{"compound": "MgTi2O4", "space_group": "Fd-3m", "system": "+1% biaxial strain in the (001) plane", "method": "GGA-PBEsol", "magnetic moment [μ_B/atom]": 0.0}
{"compound": "orthorhombic CoMnNi2", "space_group": "Pmmm, no. 47", "system": "uniaxially strained by -2.4% along [100], zero transverse strain", "method": "GGA-PBEsol", "magnetic moment [μ_B/atom]": 0.0}
{"compound": "trigonal FeO4RbSn", "space_group": "P31c, no. 159", "method": "r2SCAN meta-GGA", "magnetic moment [μ_B/atom]": 0.0}
{"compound": "CaCu5-type LaNi5", "space_group": "P6/mmm", "method": "GGA-PBEsol", "magnetic moment [μ_B/atom]": 0.2}